compound & space group & method & result \\
\hline
trigonal Cs$_{3}$TlHg$_{2}$Br$_{8}$ & P$\bar{3}$m1 & r2SCAN+rVV10 shifted to the HSE06 gap & calculated onset above band gap 0.55 eV; onset of direct absorption at 10 per μm 3.07 eV; direct absorption at 589 nm 0.00 per μm; efficiency of an ideal solar cell 0.5 μm thick by direct absorption 3.2 % \\
triclinic SrBiVO$_{5}$ & P$\bar{1}$ & DFT (r2SCAN) & mean electron effective mass 3.40 m_e \\
TmRh2Si2 & I4/mmm & DFT (r2SCAN) & formation energy -1.19 eV/atom \\
orthorhombic CrPd$_{5}$Pt$_{2}$ & Pbam & DFT (r2SCAN) & states at the Fermi level per eV per atom of its element (Cr 3d) 1.42; states at the Fermi level per eV per atom of its element (Pd 4d) 1.23; states at the Fermi level per eV per atom of its element (Pt 5d) 1.35 \\